Calculated properties

We ran HSE06-D3(BJ)//r2SCAN+rVV10 with a ωB97M-V cluster correction on the reaction MoOCl4 → MoOCl4 (which only trades Cl with the surface, and is left with no bond to it) on Si(100)-(2×1), with one Cl on each dimer atom (1.18 nm² cell) (remark: not checked against measurements; a product has no bond to the surface, and might desorb) and found that its reaction energy (from the separated reactants to the adsorbed products) is -0.37 eV. When the reaction O-H* + Ru(C6H6)(chd) → O-Ru(C6H6)(chd·H)* (Ru(C6H6)(chd) = (benzene)(1,3-cyclohexadiene)ruthenium) on β-Si3N4(0001) with 6.0 OH and 6.0 NH per nm² (1.50 nm² cell) is calculated with HSE06-D3(BJ)//r2SCAN+rVV10 (remark: not checked against measurements; the slab has a lower form), the reaction energy (from the separated reactants to the adsorbed products) is -0.16 eV. When the reaction Ta(NMe2)5 → C10H29N5Ta* + H* (by C-H scission; Ta(NMe2)5 = pentakis(dimethylamido)tantalum) on disordered RuO2 layer on Ru(0001), with 3.8 OH per nm² (a model of ruthenium's native oxide) (A = 1.57 nm² per cell) is calculated with rev-vdW-DF2//r2SCAN+rVV10 (remark: not checked against measurements; its electronic state is in doubt; one patch of a glass that a learned potential made; other bonds change too), the reaction energy (from the separated reactants to the adsorbed products) is -1.06 eV. When the reaction O-H* + MoO2Cl2 → O-MoO2Cl* + HCl at a full inhibitor layer of pinacolborane (bound by HBpin + H* → BC6H12O2* + H2; 2.7 per nm²), less one molecule per cell, on amorphous Al2O3 with 7.2 OH/nm² (A = 1.11 nm² per cell) is calculated with ωB97M-V//r2SCAN+rVV10 (remark: not checked against measurements; one patch of a glass that a learned potential made; other bonds change too; the slab has a lower form), the reaction energy (from the separated reactants to the adsorbed products) is -1.55 eV and the reaction energy (from the separated reactants to the separated products) is -0.82 eV. We ran optB88-vdW//r2SCAN+rVV10 on the reaction O-H* + Ru(PhEt)(Et-chd) → O-Ru(Et-chd)(PhEt·H)* (Ru(PhEt)(Et-chd) = (1-ethyl-1,4-cyclohexadiene)(ethylbenzene)ruthenium) on amorphous Si2N2O with surface coverages of 1.7 nm⁻² for NH2, 3.4 nm⁻² for OH and 3.4 nm⁻² for NH (A = 1.18 nm² per cell) (remark: not checked against measurements; its edge-sharing tetrahedra may be unusually reactive; one patch of a glass that a learned potential made; the slab has a lower form) and found that its reaction energy (from the separated reactants to the adsorbed products, with the surface annealed) is -0.16 eV. We ran rev-vdW-DF2//r2SCAN+rVV10 on the reaction [C4H9S]* + GaMe3 → Me* + [C4H9S]GaMe2 (GaMe3 = trimethylgallium) at a full inhibitor layer of butanethiol (bound by BuSH + OH* → C4H9S* + H2O; 3.3 per nm²) on amorphous HfO2 with 6.7 OH/nm² (A = 1.19 nm² per cell) (remark: not checked against measurements; one patch of a glass that a learned potential made) and found that its reaction energy (from the separated reactants to the separated products) is 0.75 eV. We ran optB88-vdW//r2SCAN+rVV10 on the reaction C4H7O* + H2O → butanal + OH* at a full inhibitor layer of butanal (bound by butanal → C4H7O* + H*; 3.8 per nm²) on clean C54-TiSi2(001) (A = 1.57 nm² per cell) (remark: r2SCAN+rVV10 missed its lab check on layers' densities and losses; the slab has a lower form) and found that its reaction energy (from the separated reactants to the adsorbed products) is -1.14 eV, its reaction energy (from the separated reactants to the separated products) is 0.32 eV and its desorption energy of the gaseous product is 1.46 eV. We ran r2SCAN+rVV10 on the reaction [C6H6N]* + ZrCl4 → Cl* + [C6H6N]ZrCl3 at a full inhibitor layer of aniline (bound by aniline → C6H6N* + ½ H2; 4.5 per nm²) on TiN (100), bare (A = 1.78 nm² per cell) (remark: not checked against measurements; in the adsorbed product the ligand only bridges to the surface) and found that its reaction energy (from the separated reactants to the adsorbed products) is 0.38 eV. We ran rev-vdW-DF2//r2SCAN+rVV10 on the reaction Ru(PhEt)(Et-chd) → Ru(PhEt)* + Et-chd* (Ru(PhEt)(Et-chd) = (1-ethyl-1,4-cyclohexadiene)(ethylbenzene)ruthenium) at a full inhibitor layer of acetylacetone (enol) (bound by Hacac → C5H7O2* + ½ H2; 2.7 per nm²) on bare (111) face of copper (A = 1.48 nm² per cell) (remark: not checked against measurements; the inhibitors move aside, over an unknown barrier) and found that its reaction energy (from the separated reactants to the adsorbed products) is -0.32 eV. When the reaction HfCp(NMe2)3 → C11H22HfN3* + H* (by C-H scission; HfCp(NMe2)3 = (cyclopentadienyl)tris(dimethylamido)hafnium) at a full inhibitor layer of (dimethylamino)dimethyl(octyl)silane (bound by SiMe2(nOct)(NMe2) → SiC11H26N* + CH3*; 1.3 per nm²) on bare (110) face of tungsten (A = 1.48 nm² per cell) is calculated with r2SCAN+rVV10 (remark: not checked against measurements), the reaction energy (from the separated reactants to the adsorbed products) is -0.27 eV. We ran optB88-vdW//r2SCAN+rVV10 on the reaction RuCp2 → C10H9Ru* + H* (by C-H scission, and then H2O leaves to the gas, taking the surface's OH with it; RuCp2 = bis(cyclopentadienyl)ruthenium) on amorphous MoO3 with 4.1 OH per nm² (a model of molybdenum's native oxide) (1.46 nm² cell) (remark: not checked against measurements; a structure isn't fully relaxed; one patch of a glass that a learned potential made; the path was followed in a higher electronic state) and found that its reaction energy (from the separated reactants to the adsorbed products) is -1.09 eV and its desorption energy of the gaseous product is 1.67 eV. We ran HSE06-D3(BJ)//r2SCAN+rVV10 on the reaction Ru(acac)2(CO)2 → Ru(acac)(CO)2* + acac* (Ru(acac)2(CO)2 = bis(acetylacetonato)dicarbonylruthenium) on native cobalt oxide, modelled as wurtzite CoO(0001) with 5.7 bridging OH/nm² (A = 1.40 nm² per cell) (remark: not checked against measurements) and found that its reaction energy (from the separated reactants to the adsorbed products, with the surface annealed) is -1.38 eV.